PET-OMat-S (machine-learned potential) predicts that SiGe5N8 (space group Pm) (-0.75% uniaxial strain along [001]) has a lowest zone-center optical phonon frequency (negative if imaginary) of 111.3 cm⁻¹.

Tersoff (force field) gives 4H-elemental silicon a lowest zone-center optical phonon frequency (negative if imaginary) of 107.7 cm⁻¹.

PET-OMAD-S+D3(BJ) (machine-learned potential) predicts that In$_4$GaAs$_3$Sb$_2$ (space group Cm) has a lowest zone-center optical phonon frequency (negative if imaginary) of 35.87 cm⁻¹.

PET-OMat-S (machine-learned potential) predicts that Fe5NiSnGe (space group Amm2) has a lowest zone-center optical phonon frequency (negative if imaginary) of 76.42 cm⁻¹.